Computed values

Compound  Case  Functional  Remark  Ground-state intrinsic atomic orbital (IAO) charge on the aluminum atom [e]
amorphous Al₂O₃ capped with amorphous HfO₂  Al atom (bonded to 3 O at 1.78 to 1.89 Å and 1 Hf at 3.10 Å; 1.4 Å from the defect's centre; at the interface) at an O vacancy (charge 0; 0.1 Å into the amorphous Al2O3 from the interface) in a stack  HSE06  one small model of the interface; a lower structure may be missing  0.71